DFT results

HSE06 on r2SCAN+rVV10 geometries gives Hf0.5Zr0.5O2:Tb (12.5 cat%) in the monoclinic P21/c phase with compensating V_O on 3.12% of sites (no applied stress, one SQS realization with cell contents Hf14Zr14Tb4O62) (remark: not checked against measurements; 4f levels left out) a highest filled level relative to the polar Pca21 phase's (aligned at the anions) of -0.02 eV and a lowest empty level relative to the polar Pca21 phase's (aligned at the anions) of -0.13 eV.